Computed values

| compound | system | theory | remark | Q_Bader of Al (ground state) [e] | Bader charge on Al in the core-hole state, including the charge of the hole [e] |
|---|---|---|---|---|---|
| bare amorphous Al2O3 | surface Al atom (bonded to 4 O; 2.4 Å below the adsorbate-free surface's top heavy atom) beside reacted ZrCl4 (split into Cl3Zr (on Al and O) and Cl (on Al)), coverage 0.90 per nm² | r2SCAN on r2SCAN+rVV10 geometries | one small patch, and a learned potential made the glass; other products may be lower | 2.48 | 2.94 |
| clean AlN(10-10) slab | surface Al atom (bonded to 3 N, and to C of the adsorbate; 0.1 Å above the adsorbate-free surface's top heavy atom) beside intact adsorbed AlEt3, surface concentration Γ = 1.08 nm⁻² | r2SCAN on r2SCAN+rVV10 geometries | partly dissociated, with a bond stretched by over 18%; at best metastable, as a reacted form is lower | 2.39 | 2.59 |
| bare Al(111) | surface Al atom (bonded to 8 Al, and to Co of the adsorbate; 0.2 Å above the adsorbate-free surface's top heavy atom; one of 2 alike) beside the adsorbed product of the step CCTBA → CO* + C11H10Co2O5* (CCTBA dissociates at its Co-C bond), coverage 0.91 per nm² | r2SCAN on r2SCAN+rVV10 geometries | the product may have lower forms | 0.41 | -0.98 |